Calculated properties

crystal & space group & system & functional & remark & result \\
\hline
P63mc phase of GaN incorporating 1.2×10²¹ Sc atoms per cm³ in place of 2.78% of its Ga atoms & - & periodic array of neutral dopants, at the undoped r2SCAN lattice, no spin-orbit coupling & TASK on r²SCAN geometries & not checked against measurements & electron–dopant scattering potential (rms matrix element × cell volume) for states 0.61 Å⁻¹ apart and 1.21 eV from the band edge 25 eV Å³ \\
Cu(CF3C(O)CC(CF3)O) adsorbed on Al/Cu-terminated η2-CuAl(001) (axes b < c < a) & - & - & optB88-vdW//rev-vdW-DF2 & the same calculation in rev-vdW-DF2 missed its lab check & formation energy (reference states: Cu(s), H$_2$O(g), CH$_4$(g), HF(g), H$_2$(g)) 7.79 eV \\
gaseous Fe(CO)4 & - & name: tetracarbonyliron & binary-encounter-Bethe (BEB) theory on G0W0 levels//ωB97X-D3(BJ) & not checked against measurements; a ground state's spin is unsure & peak value of the total electron ionisation cross-section Q$_{ion}$ 16.0 Å²; electron energy at the peak of the ionisation cross section 98 eV \\
hydroxylated monoclinic HfO2(-111), with 2.3 terminal OH and 2.3 bridging OH per nm² & - & reaction O-H* + O-Ti(OiPr)3* → (O)2Ti(OiPr)2* + iPrOH (later ligand exchange; following O-H* + Ti(OiPr)4 → O-Ti(OiPr)3* + iPrOH; the grafted Ti is bonded to two O of the surface), 1.31 nm² cell & rev-vdW-DF2//r²SCAN+rVV10 & not checked against measurements & overall reaction energy, products separated 2.69 eV; reaction energy to separated products at the most favorable site found 2.25 eV; reaction energy, final state = products on the surface before desorption 1.42 eV; product desorption energy 1.27 eV \\
amorphous gallium-zinc oxide (1:5 Ga:Zn) & - & O atom (bonded to 1 Ga and 2 Zn; 2.77 Å from the defect) at an O vacancy with one H 2.3 Å away (charge -1; as H on metal; the missing O was bonded to 1 Ga and 3 Zn; the metals nearest to the vacant site are Zn at 1.3 Å, Ga at 1.5 Å, Zn at 2.0 Å, Zn at 2.4 Å and Zn at 3.5 Å) & HSE06 on r²SCAN geometries & such values missed their lab check; a learned potential made the glass; metals trap two of the electrons, and in HSE06 such forms are almost never as stable as charge +1 & nuclear quadrupole coupling constant C_Q of ¹⁷O 4.74 MHz \\
Si & Fd$\bar{3}$m, no. 227 & (111) cleavage through a layer of substitutional Ge on Si sites, 3.9 Ge per nm² or 1 per 2 primitive cells of the plane, neutral cell, cut between atomic planes 2.36 Å apart & r2SCAN & on a k-mesh that may miss the band edges & calculated band gap at a rigid opening of 2.2 Å 0.34 eV \\
the aqueous cleavage of the Si-O bond of SiF3-OTi(OH)3 (a cluster model of a silicate of Ti) by HF & - & 3 further explicit waters, etchant at 1 mol/L, associative path & LC-ωPBE-D3(BJ)/SMD//B3LYP-D4 & this method missed its lab check; includes the metal's uptake of water; the metal may hold too few waters; forms with a further bridge, which can be much lower, were left out & relative free energy ΔG of the adduct INT3 at 25 °C with the separated reactants as reference -16.4 kJ mol⁻¹; Gibbs free energy of the fourth intermediate (adduct) relative to the separated reactants at 25 °C -9.6 kJ mol⁻¹; relative free energy ΔG of the Si–O bond-breaking transition state TS5 at 25 °C (separated reactants taken as zero) 15.8 kJ mol⁻¹; ΔG$_{PC}$ relative to isolated reactants (T = 25 °C) -6.1 kJ mol⁻¹ \\
aqueous speciation reaction [TeO(OH)$_2$(H$_2$O)$_2$] + H$_4$SiO$_4$ = [Te(H$_3$SiO$_4$)(OH)$_3$(H$_2$O)] + H$_2$O & - & ligand, in any protonation state: silicate & PBE0-D3(BJ)/SMD//B3LYP-D4 with 12 explicit outer waters & not checked against measurements, and ωB97M-V/SMD's mean absolute error on binding constants is 2.5 log units & logarithmic equilibrium constant log K at 25 °C -1.9 \\